* Mg3CuO4 [Pm-3m], +0.5% biaxial strain in the (001) plane: optB88-vdW density of states within about 0.2 eV of the Fermi level 0.170 states/eV per atom
* Au2Cl3 [R-3c]: r2SCAN density of states within about 0.2 eV of the Fermi level 0.846 states/eV per atom
* AlNbSb2Cl2 [P2/m]: rev-vdW-DF2 density of states within about 0.2 eV of the Fermi level 0.640 states/eV per atom
* Zr$_2$SSe$_3$ [P3m1], keeping the Mo$_2$SSe$_3$ lattice: vdW-DF-cx density of states within about 0.2 eV of the Fermi level 0.626 states/eV per atom
* ScAg [Pm$\bar{3}$m], keeping the LaAg lattice: r2SCAN density of states within about 0.2 eV of the Fermi level 1.034 states/eV per atom
* Co$_3$NiSi$_2$ [Amm2]: PBE density of states within about 0.2 eV of the Fermi level 0.877 states/eV per atom, spin polarisation near the Fermi level -29.77 %, largest spin moment on one atom 0.790 μB
* Si$_3$C [R3m], under uniaxial strain of -3% in the [1$\bar{1}$00] direction: GFN1-xTB (tight binding) density of states within about 0.2 eV of the Fermi level 0.138 states/eV per atom, energy relative to the unstrained cell 7.566 meV/atom, uniaxial stress, positive in tension -4.770 GPa
* Ti$_3$CuAl$_2$ [P2/m], biaxial ε$_∥$ = -1%, (001) plane: PBE density of states within about 0.2 eV of the Fermi level 1.023 states/eV per atom, spin polarisation near the Fermi level -9.45 %, largest spin moment on one atom 0.292 μB, energy relative to the unstrained cell 2.474 meV/atom, mean in-plane stress, positive in tension -2.429 GPa
* Hf$_2$CoNiSi$_2$ [R3m], under uniaxial strain of +1% in the [0001] direction: revTPSS density of states within about 0.2 eV of the Fermi level 1.040 states/eV per atom, spin polarisation near the Fermi level -36.29 %, largest spin moment on one atom 0.471 μB
* PdTe2 [P-3m1]: r2SCAN density of states within about 0.2 eV of the Fermi level 0.460 states/eV per atom, mean Fermi velocity 6.545 10⁵ m/s, melting point 890.6 K; vs measured: melting point 740 °C, or 1013 K (CdI2 type)
* Ti [Im-3m]: PBE density of states within about 0.2 eV of the Fermi level 2.285 states/eV per atom, mean Fermi velocity 2.993 10⁵ m/s, elastic constant C11 96.18 GPa, elastic constant C12 114.8 GPa, elastic constant C44 39.44 GPa
* CaRh2 [Fd-3m]: PBEsol density of states within about 0.2 eV of the Fermi level 1.056 states/eV per atom